First-principles data

Within r2SCAN+U, Na2Ti3Cl8 (C2/m) (at 300 K) is found to have a frequency ω at which the normalized cumulative κL reaches 50% of 45 cm^-1 and a frequency ω at which the normalized cumulative κL reaches 90% of 119 cm^-1.